Computed values

LDA predicts that tin antimonide in Immm, #71 has an average DOS within approximately ±0.4 eV of the Fermi level of 0.528 states/eV per atom. SCAN gives α-chromium (remark: doubtful) an average DOS within approximately ±0.4 eV of the Fermi level of 0.637 states/eV per atom. LDA predicts that AuCo2Sn in P-6m2 has an average DOS within approximately ±0.4 eV of the Fermi level of 1.161 states/eV per atom, a near-EF spin polarization of -59.64 % and a largest local spin magnetic moment μ_spin of 1.209 μ_B. r2SCAN gives A15 Nb3Au an average DOS within approximately ±0.4 eV of the Fermi level of 1.111 states/eV per atom.